Computed values

[HSE06 (PySCF, basis: jul-cc-pV(Q+d)Z)] SiHCl insertion into H3Si-F: binding energy of the complex = 13.60 kJ/mol, insertion barrier = 13.41 kJ/mol, reaction energy = -200.33 kJ/mol
[OrbMol (a learned potential, on PBE0 structures)] insertion of AlCl into the H3Si–NHSiH3 bond: binding energy of the complex = 24.76 kJ/mol, insertion barrier = 82.27 kJ/mol, reaction energy = -107.45 kJ/mol
[OrbMol (a learned potential, on PBE0 structures)] insertion of SiF(NH2) into the H3Ge–NH2 bond: binding energy of the complex = 39.00 kJ/mol, insertion barrier = 15.90 kJ/mol, reaction energy = -194.36 kJ/mol
[OrbMol (a learned potential, on PBE0 structures)] the insertion of Al(CH3) into H3Si-SH: binding energy of the complex = 15.63 kJ/mol, insertion barrier = 48.60 kJ/mol, reaction energy = -169.04 kJ/mol
[OrbMol (a learned potential, on PBE0 structures)] insertion of CF(OH) into the H3Si–NH2 bond: binding energy of the complex = -63.82 kJ/mol, insertion barrier = 52.82 kJ/mol, reaction energy = -121.40 kJ/mol
[OrbMol (a learned potential, on PBE0 structures)] insertion of Ga(CH3) into the H3CH2Si–SH bond: binding energy of the complex = 15.00 kJ/mol, insertion barrier = 57.48 kJ/mol, reaction energy = -106.67 kJ/mol
[OrbMol (a learned potential, on PBE0 structures)] insertion of Ga(CH3) into the H3Si–PH2 bond: binding energy of the complex = 8.52 kJ/mol, reaction energy = -94.44 kJ/mol
[CCSD(T) at the basis limit] insertion of AlCl into the ClH2Si–OH bond: binding energy of the complex = 28.16 kJ/mol, insertion barrier = 54.31 kJ/mol, reaction energy = -95.67 kJ/mol